Computed values

crystal & symmetry & case & functional & small-strain constrained modulus [GPa] \\
\hline
SiC & F-43m & in uniaxial strain normal to (100), lateral lattice held & DFT-r2SCAN & 415 \\